With AM05, we obtain for Pt substituting for Ag in CaAgBi (Cmc21) (1 in 8) (remark: doubtful: it includes the strain energy of another functional's geometry) a ΔE_sub of -0.40 eV.
With LDA, we obtain for a substitutional vanadium impurity at the Ta site in triclinic TaZrSr₂O₆ (P1̄) (1 in 4) (remark: doubtful: it includes the strain energy of another functional's geometry) a ΔE_sub of 0.10 eV.
Calculations on a substitutional Cu impurity at the Pd site (Cu(Pd)) in tetragonal Ni₂PtPdGe₂ (P4mm) (1 in 4) with HSE06 yield a ΔE_sub of 1.66 eV.
With PET-OMat-S (machine-learned potential), we obtain for Tl substituting for In in HInO2 (P213) (1 in 8) a ΔE_sub of 2.33 eV.
With r2SCAN, we obtain for a substitutional As impurity at the Si site (As(Si)) in cubic CoIrTiSi (F4̄3m) (1 in 8) (remark: not the ground state) a ΔE_sub of 2.09 eV.
Calculations on a substitutional Cl impurity at the Se site (Cl(Se)) (site 2 of 10) in a sheet of TiZrHf₃Se₁₀ (1 in 20) with optPBE-vdW (remark: doubtful: it includes the strain energy of another functional's geometry) yield a ΔE_sub of -0.91 eV.
With PET-OMat-S (machine-learned potential), we obtain for a substitutional Sb impurity at the Bi site (Sb(Bi)) (site 1 of 2) in rhombohedral Bi₄SnLa₈Te₃ (R3̄m) (1 in 8) a ΔE_sub of -0.45 eV.
With r2SCAN+rVV10, we obtain for a substitutional Ni impurity at the Ti site (Ni(Ti)) (next to 9 Pd and 5 Ti) in tetragonal Pd₅Ti₃ (P4/mmm) (1 in 12) a ΔE_sub of 1.01 eV.
Calculations on Al substituting for Sn in stannite Cu2CdSnSe4 (I-42m) (1 in 4) with r2SCAN+D3(BJ)-ATM yield a ΔE_sub of -1.29 eV.
With MACE-MPA-0 (machine-learned potential), we obtain for a substitutional La impurity at the Y site (La(Y)) in tetragonal Al₆Y (P4/nbm) (1 in 4) a ΔE_sub of -0.20 eV.
Calculations on a substitutional O impurity at the N site (O(N)) (next to 4 Cr, 1 Mo and 1 Ta) in tetragonal CrMo₂TaN₂ (P4mm) (1 in 8) with PBEsol yield a ΔE_sub of -1.43 eV.
With r2SCAN, we obtain for a substitutional Al impurity at the Sn site (Al(Sn)) in orthorhombic SiSn (Pmna) (1 in 16) a ΔE_sub of -0.23 eV.
With r2SCAN+rVV10, we obtain for a substitutional Mn impurity at the Ni site (Mn(Ni)) (4-fold site) in monoclinic Ga₂Ni₄La₂Ca (C2/m) (1 in 12) (remark: doubtful: it includes the strain energy of another functional's geometry) a ΔE_sub of 0.71 eV.
Calculations on a substitutional Cr impurity at the Sn site (Cr(Sn)) in chalcopyrite zinc tin phosphide (1 in 8) with r2SCAN+rVV10 yield a ΔE_sub of 0.81 eV.
With HSE06, we obtain for a substitutional Ni impurity at the Cu site (Ni(Cu)) in orthorhombic Al₃CuRh₄ (Pmmm) (1 in 4) a ΔE_sub of 0.29 eV.
Calculations on a substitutional H impurity at the O site (H(O)) (next to 1 Si) in tetragonal SnGeSi₂O₈ (P4̄) (1 in 16) with HSE06 (remark: doubtful: it includes the strain energy of another functional's geometry) yield a ΔE_sub of 4.43 eV.
With LAK, we obtain for a substitutional Sr impurity at the Ti site (Sr(Ti)) in LiNbO3-type magnesium titanate (R3c) (1 in 8) (remark: doubtful: it includes the strain energy of another functional's geometry) a ΔE_sub of 7.43 eV.
Calculations on a substitutional Pb impurity at the Ga site (Pb(Ga)) in cubic Ga₂Ti₃O (P4₁32) (1 in 8) with rev-vdW-DF2 (remark: doubtful: it includes the strain energy of another functional's geometry) yield a ΔE_sub of 2.22 eV.
Calculations on a substitutional In impurity at the Pd site (In(Pd)) (next to 6 Ag, 4 Pd and 2 Sn) in monoclinic SnAg₂Pd₃ (P2/m) (1 in 12) with HSE06 yield a ΔE_sub of 0.68 eV.
With MACE-MPA-0 (machine-learned potential), we obtain for a substitutional Ga impurity at the Hg site (Ga(Hg)) in monoclinic HgCd₃S₃Se (Cm) (1 in 4) a ΔE_sub of -0.77 eV.
Calculations on Se substituting for S (next to 1 Ga and 3 Rh) in Rh5GaS8 (F222) (1 in 16) with rMS-RPBEl (remark: doubtful: it includes the strain energy of another functional's geometry) yield a ΔE_sub of 0.20 eV.
With r2SCAN, we obtain for Y substituting for Ba in BaHOI (Pnma) (1 in 8) a ΔE_sub of 1.75 eV.
Calculations on a substitutional Se impurity at the Sb site (Se(Sb)) (site 1 of 4) in monoclinic AlIn₃As₂Sb₂ (Cm) (1 in 8) with PBEsol (remark: doubtful) yield a ΔE_sub of -0.49 eV.
With PBEsol, we obtain for a substitutional Ni impurity at the Pt site (Ni(Pt)) (site 1 of 5) in tetragonal Sn₃InPt₁₂ (P4/mmm) (1 in 24) a ΔE_sub of 0.39 eV.